Calculations on the AbA BcB CbC polytype of 3-layer WS$_{2}$ (stacking order: bottom → top, anions: uppercase) with optB86b-vdW (remark: not checked against measurements) yield an interlayer gap d between layers 1 and 2 from the bottom, measured between facing atomic planes of 3.069 Å and an interlayer gap d between layers 2 and 3 from the bottom, measured between facing atomic planes of 3.076 Å. With rev-vdW-DF2, we obtain for 5-layer WSe$_{2}$ with AbA BaB AbA BaB AbA stacking (stacking order: bottom → top, anions: uppercase) (remark: not checked against measurements) an interlayer gap d between layers 1 and 2 from the bottom, measured between facing atomic planes of 3.178 Å, an interlayer gap d between layers 2 and 3 from the bottom, measured between facing atomic planes of 3.179 Å, an interlayer gap d between layers 3 and 4 from the bottom, measured between facing atomic planes of 3.179 Å and an interlayer gap d between layers 4 and 5 from the bottom, measured between facing atomic planes of 3.178 Å. Calculations on a 5-layer stack of BN in Ab Bc Cb Bc Ca stacking (stacking order: bottom → top, anions: uppercase) with optB86b-vdW (remark: not checked against measurements) yield an interlayer gap d between layers 1 and 2 from the bottom, measured between facing atomic planes of 3.260 Å, an interlayer gap d between layers 2 and 3 from the bottom, measured between facing atomic planes of 3.263 Å, an interlayer gap d between layers 3 and 4 from the bottom, measured between facing atomic planes of 3.259 Å and an interlayer gap d between layers 4 and 5 from the bottom, measured between facing atomic planes of 3.255 Å. Calculations on a 5-layer stack of MoS2 in AbA CaC AcA CaC AbA stacking (sites lettered from the bottom, anions in capitals) with r2SCAN+rVV10 yield an interlayer gap d between layers 1 and 2 from the bottom, measured between facing atomic planes of 3.098 Å, an interlayer gap d between layers 2 and 3 from the bottom, measured between facing atomic planes of 3.109 Å, an interlayer gap d between layers 3 and 4 from the bottom, measured between facing atomic planes of 3.109 Å and an interlayer gap d between layers 4 and 5 from the bottom, measured between facing atomic planes of 3.098 Å. Calculations on a 4-layer stack of H-MoTe2 in AbA CaC AbA BaB stacking (stacking order: bottom → top, anions: uppercase) with rev-vdW-DF2 (remark: not checked against measurements) yield an interlayer gap d between layers 1 and 2 from the bottom, measured between facing atomic planes of 3.445 Å, an interlayer gap d between layers 2 and 3 from the bottom, measured between facing atomic planes of 3.447 Å and an interlayer gap d between layers 3 and 4 from the bottom, measured between facing atomic planes of 3.402 Å.